DFT results

| formula | system | theory | energy of adsorption of NH3 using the density functional chosen for this attempt [eV] |
|---|---|---|---|
| 2H-AsGa | slab: large | r2SCAN | -1.02 |